Simulation summary

r2SCAN meta-GGA predicts that Cu on Hf's site in HfZrO4 (Pc) (net spin 4 μB at charge +1 and 3 μB at charge 0) (remark: one charge is never the lowest (negative U); the same atoms are lower as another defect; the spin is unsure; one charge would lose its carrier to a band; the host itself traps this carrier about as well; this method missed its lab check) has a trap level Et − Ev (+/0) of -0.14 eV and a trap depth Ec − Et (+/0) of 4.60 eV.
HSE06 hybrid DFT predicts that Mn_Si in sinoite (Si2ON2) (remark: this method missed its lab check on levels) has an emission linewidth at 300 K for hole capture by the -2 charge state of 0.76 eV.
r2SCAN molecular dynamics predicts that the recoil ejection of SiCl3 from the surface of Si(111) surface capped with one H per outermost atom and then modified by adding HCl at an areal density of 2.6 nm⁻² (4.052 eV center-of-mass recoil of SiCl3 along the outward normal, with its Si atom 0.82 Å below the highest atom and 1 Si-Si bond to the substrate, cell area 1.15 nm², T = 0 K, one trajectory) has a potential energy gain after 22.79 fs of 0.54 eV, a potential energy gain after 46.99 fs of 1.35 eV, a potential energy gain after 77.79 fs of 2.43 eV and a potential energy gain after 123.99 fs of 3.37 eV.
r2SCAN + T-matrix and Boltzmann transport gives Cr_In in rhombohedral ZnInGaO4 (R3m) (ordered structure, neutral defect, 3 unpaired electrons, defect concentration 1 × 10²⁰ cm⁻³, directionally averaged) (remark: this method missed its lab check; leaves out scattering by the defect's spin or reorientation; the real, disordered material conducts heat much less well) a κ_lat at 300 K with the defects modeled as pure mass disorder of 23.7 W/(m·K) and a phonon thermal conductivity at 300 K with defect-induced force-constant changes but no mass difference of 24.1 W/(m·K).
scalar-relativistic r2SCAN predicts that an isolated neutral In–Sb atom pair (minimum-energy electronic state among those found) has an energy of the next electron configuration found above the lowest at 0.35 Å separation of 0.25 eV, an energy of the next electron configuration found above the lowest at 0.4 Å separation of 0.16 eV, an energy of the next electron configuration found above the lowest at 0.45 Å separation of 0.56 eV, an energy of the next electron configuration found above the lowest at 0.7 Å separation of 0.01 eV, an energy of the next electron configuration found above the lowest at 0.8 Å separation of 0.27 eV and an energy of the next electron configuration found above the lowest at 0.9 Å separation of 0.32 eV.
r2SCAN with a full core hole predicts that an O atom (neighbours Ga at 1.88 Å (which has 4 O), Ga at 1.89 Å (4 O), Ga at 1.95 Å (5 O); 1.97 Å from the defect) at an O vacancy (charge +2; the missing O was bonded to 2 Ga; nearest metals Ga at 2.4 Å, Ga at 2.7 Å, Ga at 3.0 Å, Ga at 3.3 Å and Ga at 3.5 Å) in amorphous Ga2O3 (a-Ga2O3) (1 eV broadening applied, energy calibrant: measured ZnO peak) (remark: not checked against measurements; a learned potential made the glass) has an O K-edge σ_abs at peak 1 of 4 of 1.67 Mb, a X-ray absorption cross-section σ at the 2nd of 4 O K-edge peaks of 0.63 Mb, an absolute height of the 3rd of 4 oxygen K-edge absorption peaks of 0.69 Mb and an O K-edge absorption cross section at the 4th of 4 peaks of 0.67 Mb.
DFT (PBEsol) predicts that hexagonal CaNi2Zn3 (P6/mmm) (at the r2SCAN equilibrium geometry) has a vF (Fermi-surface average) of 5.15 ×10⁵ m/s.
r2SCAN on HSE06 geometries gives B_Ga–V_Ga in wurtzite GaN (charge 0, spin 3/2, about C1 symmetry, nucleus: B with 4 N at 1.60 to 1.66 Å, part of the defect, 1.6 Å from the atom with the most spin) (remark: in a test radical the isotropic part was over 25% off the all-electron value) a ¹¹B Fermi contact term A_iso of -8.66 MHz and a b(¹¹B) (A∥ = a + 2b) of 0.87 MHz.
DFT (PBEsol) gives rutile TiO2 with 1 Al for Ti and 1 Ta for Ti in 8 formula units (lowest arrangement found, (110) film clamped to the lattice of RuO2, space group Cm, the ideal rutile cell's axes a ≤ b) (remark: not checked against measurements; for one orientation of the dopants; the cell is polar, so this may be a frozen ferroelectric's response; undoped rutile TiO2 comes out much too soft; includes local shifts around the defects) a polarization P from ionic displacements and formal charges of 15.9 μC cm⁻².
rev-vdW-DF2 gives Mo(321) with adsorbed CHCCCH an adsorption-induced change in zero-point energy of 0.02 eV, a total net Bader charge summed over the adsorbate atoms of -1.93 e, a ΔΦ_ads at an area of 1.11 nm² per adsorbate of -0.15 eV and a largest harmonic frequency of the adsorbed species of 3048 1/cm.
r2SCAN meta-GGA gives a Si dangling bond backed by two C and one N near the nitrided SiO₂/4H-SiC(112̄0) interface (0.6 Å into the 4H-SiC from interface 1, total charge 0, reaction: Si• + NH3 → Si-NH2 + H) (remark: one path at one site in one model; the bonds that change differ from those named; not checked against measurements) an EIS relative to neutral DB + NH3(g) of -0.63 eV, a TS energy referenced to the separated reactants, neutral dangling bond and gas-phase NH3 of 0.61 eV and a final-state energy relative to the isolated neutral dangling bond and gas-phase NH3 of 0.36 eV.
detailed balance with unit sticking on rev-vdW-DF2 gives NbF4 adsorbed on the Si-terminated NbSi2(10-12) surface (remark: this method missed its lab check on binding energies; some starts fell apart, so it may be short-lived) a log10(k_des/s⁻¹) at 200 °C of -4.8, a log10(k_des/s⁻¹) at 300 °C of -0.9 and a log10(k_des/s⁻¹) at 400 °C of 1.7.
ωB97M-V//ωB97X-D3(BJ) gives the gas-phase dissociation Mg(vinyl)Cl → MgCl + C2H3 (remark: not checked against measurements) an energy required to break the bond at T = 0 K of 3.12 eV.
TASK gives a Ga vacancy near the interface of Al2O3 on GaN(0001) (6.1 Å into the GaN from interface 1 (Ga-face (0001) GaN against Al2O3), site bonded to 4 N) (remark: one site in one model; the defect moves or rebonds away from this site; not converged with the cell's size; the same calculation in HSE06 missed its lab check) a spacing of the (q/q−1) and (q+1/q) charge transition levels, U_eff = ε(q/q−1) − ε(q+1/q), at q = +3 of 0.62 eV.
HSE06 hybrid DFT predicts that F_O in baddeleyite-type HfO2 (lowest-energy configuration for each charge state) (remark: not checked against measurements) has a V_rel (q = -1, EF = VBM) of 4.2 Å3, a relaxation volume ΔV_rel of the -1 charge state, Fermi energy at the conduction band edge of 4.1 Å3, a dE_f/dε_∥ ((001) biaxial strain, tension positive, charge state -1, EF = E_VBM) of -110 meV/% and a linear coefficient of E_f(ε) for uniaxial stress in the [100] direction, ε > 0 in tension, charge state -1, εF at the VBM of -88 meV/%.
B3LYP-D4/C-PCM predicts that Si-Si bond oxidation by H2O2 in water (silicon cluster model SiH(OH)2-SiH3) (with 3 extra water molecules treated explicitly, 1 mol L⁻¹ etchant, oxidation via a multistep mechanism) (remark: this method missed its lab check) has a free energy rise between the two structures that determine the ωB97M-V barrier (25 °C) of 82.5 kJ mol⁻¹.
r2SCAN meta-GGA gives a Zn atom (bonded to 3 O and 1 H; to 4 O without the defect; 1.71 Å from the defect) at an O vacancy holding two H (charge 0; as two H on metals; the missing O was bonded to 1 In and 3 Zn; nearest metals Zn at 1.9 Å, Zn at 2.1 Å, Zn at 2.3 Å, In at 2.6 Å and Zn at 3.1 Å) in amorphous 1:1:4 indium-gallium-zinc oxide (remark: not checked against measurements; a learned potential made the glass; with the core hole its sign may differ) an initial-state Zn 1s binding energy relative to the average for zinc in the defect-free film of 0.41 eV and a ΔEB(Zn 1s, initial state) with respect to the same site in the defect-free cell of 0.57 eV.
LAK on r2SCAN geometries predicts that an In atom (bonded to 6 O; 3.50 Å from the defect) at interstitial H (charge +1; as a hydroxyl; nearest metals Zn at 2.4 Å, Zn at 2.4 Å, In at 2.7 Å, In at 3.4 Å and Ga at 3.5 Å) in amorphous 2:2:1 indium-gallium-zinc oxide (remark: such values missed their lab check, which had only other elements; a learned potential made the glass) has a ¹¹⁵In C_Q of -268 MHz.
HSE06 (partly with r2SCAN force constants) + T-matrix and Boltzmann transport predicts that Al_i in bixbyite In2O3 (Ia-3) (charge state +3, free-carrier scattering neglected) (remark: the same calculation in r2SCAN missed its lab check on dopants that give free carriers; the defect's scattering is probably a little low) has a critical defect concentration for a 10% drop in κL at 300 K of 1.5e+19 per cm³ and a critical defect concentration for a 50% drop in κL at 300 K of 2.8e+20 per cm³.
RPBE on r2SCAN geometries predicts that Cu_i diffusion in hexagonal Hf (P6_3/mmc) (remark: the same calculation in r2SCAN missed its lab check; a lower path may be missing) has an energy of the highest transition state relative to the substitutional impurity of 2.11 eV.
HSE06 hybrid DFT gives an O vacancy near the interface of amorphous La2O3 on amorphous SiO2 (0.3 Å into the amorphous SiO2 from interface 1, total charge +1, reaction: H in the O vacancy → the vacancy + H on a nearby anion) (remark: one path at one site in one model; not checked against measurements) an activation energy of the forward reaction of 1.89 eV, an activation energy of the reverse reaction of 0.15 eV and a reaction energy of 1.74 eV.
rev-vdW-DF2 predicts that the band of the less bonded N-H stretch of hydrogen-bonded NH2 bonded to Mo and Si (one mode per cell) at the reacting site after the step Mo(CO)6 → Mo(CO)5* + CO on β-Si3N4(0001) covered with NH2 (6.0 nm⁻²) and NH (6.0 nm⁻²) (1.5 nm² supercell) (remark: not checked against measurements; the product may have lower forms) has an IIR per cell (E ⊥ surface) of 0.0 km/mol.
DD-PBE0 predicts that V_O defect in amorphous In-Ga-Zn oxide, In/Ga/Zn = 10/1/1 (177-atom supercell, sample 7, EF at the CBM, referenced to ½O2) (remark: a learned potential made the glass; not checked against measurements) has a lowest defect formation energy over all sites, charge state +2 of 1.86 eV and a lowest defect formation energy over all sites, charge state 0 of 1.99 eV.
transition-state theory on r2SCAN+rVV10 predicts that the reaction Ru(dmpd)2 → C14H21Ru* + H* (by C-H scission; Ru(dmpd)2 = bis(2,4-dimethylpentadienyl)ruthenium) at a full inhibitor layer of (dimethylamino)trimethylsilane (bound by SiMe3(NMe2) → SiC5H14N* + ½ H2; 1.9 per nm²) on clean Ru(0001) (1.57 nm² periodic slab, gas held at 10 Pa) (remark: not checked against measurements; an unconfirmed saddle; the inhibitors move aside, over an unknown barrier; with estimated vibrations) has a kB T² d ln k/dT for the reaction from the adsorbed state at 250 °C of 0.50 eV, a log10 of the first-order pre-exponential factor for reaction of the adsorbed species in s⁻¹ at 250 °C of 12.3, a log10 of the rate constant from the adsorbed state in s⁻¹ at 250 °C of 7.5, a log10 kr (reverse reaction, kr in s⁻¹) at 250 °C of 6.3 and a log10 of the reaction probability per surface collision at 250 °C of -9.3.